Simulation summary

According to r2SCAN+U, the (001) surface of CrBaF₄ (I4/mcm) (top layer a half-occupied layer of Cr, then 2 F) has a γ_surf of 0.45 J m-2.
At the DD-RSH-CAM level, v_Se in AlZn₂AgSe₄ (I4̄2m) shows a (2+/0) charge transition level above the VBM of 1.35 eV, a (2+/0) charge transition level below the CBM of 1.49 eV, a (0/-) charge transition level above the VBM of 2.75 eV and a (0/-) charge transition level below the CBM of 0.08 eV.
According to r2SCAN meta-GGA, a random mixed crystal of SrNbₓGe₁₋ₓO₃ (x = 0.75) (Pm3̄m) has an atomic volume of 12.8 Å^3/atom.
According to r2SCAN meta-GGA, the (311̄) surface of Mo₂Ti₂C₃ (C2/m) (top layer Mo2Ti2C3, then Mo2Ti2C3) has an E_vac − EF of 4.00 eV.